Calculated properties

According to RPBE, Pt(111)-supported Ta3 cluster (minimum-energy configuration found, non-reacted with the surface) (remark: the same calculation in r2SCAN+rVV10 missed its lab check; rests on an intact structure that is metastable against reacting with the surface) has an island binding energy per atom with respect to well-separated adatoms (> 0 if bound) of -0.57 eV, an E_(N−1) + E$_1$ − E$_N$ (adsorbed clusters and isolated adatom) of -0.76 eV, an energy per atom relative to the bulk metal of 0.58 eV and a binding energy per atom relative to free atoms (positive = bound) of 6.89 eV.
At the r²SCAN+rVV10 level, iPrOH adsorbed on fluorinated rutile SnO2(110), with 4.7 terminal F and 4.7 bridging F per nm² (coverage 0.78 per nm², intact) shows an E$_{def}$(surface) of 0.96 eV, an energy cost of distorting the adsorbate from its free geometry to its adsorbed geometry of 0.13 eV, an interaction energy between the deformed adsorbate and the deformed surface of -2.12 eV and a ΔE$_c$,nl on adsorption (nonlocal dispersion term) of -0.35 eV.
According to G0W0@ωB97X-D3(BJ)//ωB97X-D3(BJ), gaseous SiMe2(nPr) (name: dimethyl(propyl)silicon) (remark: not checked against measurements) has an E$_B$ of occupied level 7 (numbered from the HOMO, degenerate levels grouped) of 13.8 eV, an E$_B$ of occupied level 8 (numbered from the HOMO, degenerate levels grouped) of 14.3 eV, an E$_B$ of occupied level 9 (numbered from the HOMO, degenerate levels grouped) of 14.7 eV, an E$_B$ of occupied level 10 (numbered from the HOMO, degenerate levels grouped) of 15.2 eV, an E$_B$ of occupied level 11 (numbered from the HOMO, degenerate levels grouped) of 16.0 eV and an E$_B$ of occupied level 12 (numbered from the HOMO, degenerate levels grouped) of 19.4 eV.
According to HSE06 on r²SCAN geometries, a Zn atom (bonded to 5 O; to 4 O without the defect; 3.38 Å from the defect) at an O vacancy holding one H (charge -1; as H on metal; the missing O was bonded to 1 In, 2 Ga and 1 Zn; nearest metals Ga at 1.8 Å, Ga at 2.2 Å, In at 2.5 Å, Ga at 3.0 Å and Zn at 3.2 Å) in amorphous indium gallium zinc oxide with an atomic ratio of In:Ga:Zn = 3:2:1 (remark: such values missed their lab check; a learned potential made the glass; it may ionize in a larger cell; metals trap two of the electrons, and in HSE06 such forms are almost never as stable as charge +1; includes a lasting rearrangement of the glass; the sign means little, as η is near 1) has a QCC C_Q for Zn-67 of -20.7 MHz.
At the r²SCAN on HSE06 geometries level, C on O's site next to Ti on Zr's site in monoclinic ZrO2 [P21/c] (charge -1, spin 1/2, on the O site with 4 Zr at a mean 2.21 Å, about C1 symmetry, nucleus: O with 1 Ti at 2.02 Å and 2 Zr at 2.06 to 2.13 Å, 2.74 Å from the atom with the most spin) (remark: this charge is never the stable one; in a test radical the isotropic part was over 25% off the all-electron value) shows an isotropic ¹⁷O HFCC of -7.42 MHz and an anisotropic ¹⁷O hyperfine coupling constant b (A∥ = a + 2b) of -2.53 MHz.
At the transition-state theory on ωB97M-V//r²SCAN+rVV10 with a CCSD(T) cluster correction level, the etch step (*O)3Si(OH) + HCl(g) + H2O(g) → (*O)3SiCl + H2O(g) + H2O(g) (HCl replacing OH, with H2O as the proton's relay) on a-SiO$_2$ surface, OH coverage 4.1 nm⁻² (Si site, starting Si-O bonds (Å): 1.59, 1.61, 1.64, 1.65, cell 1.45 nm²) (remark: r2SCAN+rVV10 missed its lab check on barriers; a higher saddle may lie on the way; one patch of a glass that a learned potential made; one site of one small amorphous model; the products lie above the transition state; the saddle covers only a later part of the step; the surface is metastable, as it has a lower form) shows a log10 k$_{ads}$→TS (s⁻¹) at 25 °C, adsorbed state as reactant of -9.2, a log10 k$_{ads}$→TS (s⁻¹) at 250 °C, adsorbed state as reactant of 0.0 and a log10 k$_{ads}$→TS (s⁻¹) at 600 °C, adsorbed state as reactant of 4.8.
At the harmonic transition-state theory on r²SCAN+rVV10//rev-vdW-DF2 level, the reaction Rh(acac)(cod)* → Rh(CH3C(O)CHC(CH2)O)(cod)* + H* on Rh(111) precovered with 7.6 O per nm² (1.57 nm² cell, acac: acetylacetonate, cod: 1,5-cyclooctadiene) (remark: the same calculation in rev-vdW-DF2 missed its lab check on clean surfaces' barriers; the layer rearranges into a higher form than its reference, and a lower one may exist; the layer has a lower arrangement that the search missed; the search may have missed a lower arrangement of the layer; the slab's lower magnetic state isn't used; may be too fast, as any rise to the separated fragments isn't counted) shows a 200 °C forward rate constant, log10(k/s⁻¹) of 7.2, a 300 °C forward rate constant, log10(k/s⁻¹) of 7.9 and a 400 °C forward rate constant, log10(k/s⁻¹) of 8.5.
At the HSE06 on r²SCAN geometries level, an O atom (bonded to 2 In and 1 Zn at 1.92 to 2.11 Å) in amorphous In-Zn oxide (In:Zn = 1:1) (defect-free, quenched sample 5) (remark: such values missed their lab check; a learned potential made the glass) shows a NQCC C_Q for ¹⁷O of 3.49 MHz.
At the r²SCAN+rVV10 level, N replacing Sb (N$_{\mathrm{Sb}}$) in ordered AlSb$_{0.75}$As$_{0.25}$ [No. 215] (ordered phase of the alloy) shows a Q$_{Bader}$(N), q = 0 of -2.47 e.
At the HISS level, an As dangling bond (backed by two Ga) with added SH near the interface of Al2O3 on As-terminated GaAs(001) (distance from interface 1 0.7 Å, within GaAs, upper (001) face ending in As and adjoining Al$_2$O$_3$) (remark: one site in one model; one charge is only metastable; a lower structure may be missing; the passivant also bonds to other atoms; the passivant doesn't stay bonded at the defect; the defect moves or rebonds away from this site; the same calculation in HSE06 missed its lab check) shows a Fermi level position above the GaAs VBM where the stable charge state changes between +2 and 0 of -0.21 eV.
According to optB88-vdW//rev-vdW-DF2, CH$_3$CH$_2$I* → CH$_3$CHI* + H* on Cp-precovered Mo(110) (2.3 Cp/nm²) (in-plane cell area 1.75 nm²) (remark: the same calculation in rev-vdW-DF2 missed its lab check on clean surfaces' barriers; only an estimate, as no saddle converged; a reactant or product has no intact minimum; further bonds break past the saddle) has an intrinsic activation energy of the surface step, from the adsorbed reactant of 0.41 eV.
At the HSE06 on r²SCAN geometries level, an In atom (bonded to 5 O at 2.05 to 2.24 Å) in amorphous indium gallium zinc oxide with an atomic ratio of In:Ga:Zn = 3:1:1 (pristine, quenched model 8) (remark: such values missed their lab check, which had only other elements; a learned potential made the glass) shows a QCC C_Q for In-115 of -258 MHz.
At the rev-vdW-DF2 level, CH$_3$ on silicon-terminated CoSi$_2$(111) with a pre-existing 1,4-diisopropyl-1,4-diazabutadiene (iPr-DAD) coverage of 0.7 per nm² (1.49 nm² cell, iPr-dad: 1,4-diisopropyl-1,4-diazabutadiene) (remark: this method missed its lab check on clean surfaces) shows a chemisorption or physisorption energy (negative if bound) of -2.36 eV.
At the r²SCAN on PBEsol geometries level, tantalum atoms randomly occupying iridium lattice sites in iridium (Ir) [No. 225] (c = 2.9/100 per lattice site) shows an electronic density of states at the Fermi energy, N(E$_F$) of 0.83 states/(eV atom).
According to hybrid DFT (HSE06), Y on Hf's site next to interstitial H in HfZrO4 [Pc] (polar orthorhombic phase, Hf and Zr in alternate (001) planes, charge -1, spin 1/2, about C1 symmetry, nucleus: Zr with 7 O at 2.03 to 2.30 Å, 3.55 Å from the atom with the most spin) (remark: hardly checked against measurements for such a metal; this charge is never the stable one; the orbital term is left out, and may be large; the isotropic part lacks core polarization) has a b(⁹¹Zr) (axial hf coupling, A∥ = a + 2b) of -0.71 MHz.
According to DFT (r2SCAN), Pd replacing Ti (Pd$_{\mathrm{Ti}}$) in tetragonal lead(II) titanate (remark: this charge state isn't settled) has a nearest-neighbour Pd–O distance, charge state +2 of 1.96 Å and a distance of the Pd atom from the lattice site, charge +2 of 0.40 Å.
At the DFT (r2SCAN) level, Si replacing Hf paired with Ti replacing Hf (Si$_{\mathrm{Hf}}$–Ti$_{\mathrm{Hf}}$) in m-hafnium(IV) oxide (net charge 0 e) (remark: such values missed their lab check) shows an initial-state shift in O 1s core-electron binding energy (ΔCEBE) from its perfect-crystal value, for a single atom 1.3 Å from the defect center of 0.04 eV, an initial-state shift in O 1s core-electron binding energy (ΔCEBE) from its perfect-crystal value, for a single atom 1.9 Å from the defect center of 0.26 eV, an initial-state shift in O 1s core-electron binding energy (ΔCEBE) from its perfect-crystal value, for a single atom 2.1 Å from the defect center of 0.60 eV, an initial-state shift in O 1s core-electron binding energy (ΔCEBE) from its perfect-crystal value, for a single atom 2.2 Å from the defect center of 0.25 eV, an initial-state shift in O 1s core-electron binding energy (ΔCEBE) from its perfect-crystal value, for a single atom 2.6 Å from the defect center of -0.02 eV and an initial-state shift in O 1s core-electron binding energy (ΔCEBE) from its perfect-crystal value, for a single atom 2.9 Å from the defect center of 0.08 eV.
According to DFT (r2SCAN), an O atom (bonded to 1 In, 1 Ga and 1 Zn; to 2 In, 1 Ga and 1 Zn without the defect; 3.31 Å from the defect) at an O vacancy holding one H (charge -1; as H on metal; the missing O was bonded to 4 In; nearest metals In at 1.8 Å, In at 2.1 Å, In at 2.5 Å, In at 2.5 Å and Ga at 3.4 Å) in amorphous In-Ga-Zn oxide (In:Ga:Zn = 4:1:1) (remark: such values missed their lab check; a learned potential made the glass; it may ionize in a larger cell; metals trap two of the electrons, and in HSE06 such forms are almost never as stable as charge +1) has a NQCC C_Q for ¹⁷O of 5.07 MHz and an electric field gradient asymmetry parameter of 0.60.
At the r²SCAN on r²SCAN+rVV10 geometries level, the reaction W-O + H2 → W-H + H-O of one molecule with one W-O bond in amorphous phase of WO$_3$ (average of 3 typical bonds) (remark: the same calculation in r2SCAN+rVV10 missed its lab check on reaction energies; a learned potential made the glass; its cells are open ones, with large voids; the search is unsure in glasses with a metal; reducing the cations instead may be far more favourable; at some sites the attacked bond doesn't fully break) shows a ΔE$_r$ with respect to the isolated gas molecule and the empty glass host (exothermic if < 0) of 0.85 eV.
According to r²SCAN+rVV10//rev-vdW-DF2, the reaction SiCl2I* → SiClI* + Cl* on Si-terminated C49-TiSi2(021) (axes a < c < b) (remark: the same calculation in rev-vdW-DF2 missed its lab check; the surface itself rearranges; a bond is so stretched that an adsorbate may be little more than its pieces; further bonds break past the saddle) has an intrinsic activation energy of the surface step, from the adsorbed reactant of 0.05 eV.
According to DFT (r2SCAN), O at an interstitial site in amorphous In-Ga-Zn oxide (In:Ga:Zn = 1:4:1 at. ratio) (at a site where it rests at charge 0 as a peroxide ion, with O bonded to Ga at 2.06 Å, In at 2.26 Å, Zn at 2.29 Å, and O bonded to Ga at 1.97 Å, In at 2.17 Å) (remark: a learned potential made the glass; not checked against measurements, and a related check on crystals missed; a single hole may be bound too weakly; one site in one model) has an effective U parameter (correlation energy) of -0.94 eV.
At the RPBE ΔSCF on r²SCAN+rVV10 geometries level, a surface Ta atom (bonded to 5 N, and to O of the adsorbate; 0.1 Å below the adsorbate-free surface's top heavy atom; one of 4 alike) beside intact adsorbed RuO4 on bare cubic TaN(100), distorted (coverage 0.65 per nm²) (remark: its lab check passed, but had no case like this; the thin slab distorts; the surface is metastable, as it has a lower form; partly dissociated, with a bond stretched by over 18%; may be in another magnetic state; the slab is probably too thin, so it may be 0.4 eV off; its calibration, in a metal, may not carry over; a bond of the surface opens) shows a Ta 4f7/2 core-level binding energy (CLBE, Fermi-level reference, aligned to one measured peak) of 24.26 eV.
According to DFT (r2SCAN), Fd-3m diamond doped to a level of 1.4×10²¹/cm³ by replacing 0.781% of its C with Sb (neutral dopants in a periodic supercell, undoped r2SCAN lattice parameters, without SOC) (remark: the same calculation in HSE06 missed its lab check) has a computed electron-induced band gap change in the pristine host (jellium model, equal carrier density) of -0.007 eV, a m*$_{opt}$ (undoped host + jellium, same electron concentration) of 0.410 m₀ and a Drude plasma frequency of the pristine host with the same electron concentration and a uniform compensating background of 2.16 eV.
At the RPBE ΔSCF on r²SCAN+rVV10 geometries level, an F atom (in ClF; bonded to Cl) of reacted ClF3 (split into ClF2 (on Ru) and F (on Ru)) on Ru(0001), with a full layer of H in fcc hollows (coverage 0.99 per nm²) (remark: not checked against measurements; other products may be lower) shows a ΔE$_B$(F 1s) + Φ(adsorbate-free surface), relative to the average over 3 F bonded to Cl in gaseous ClF$_3$ of -4.95 eV.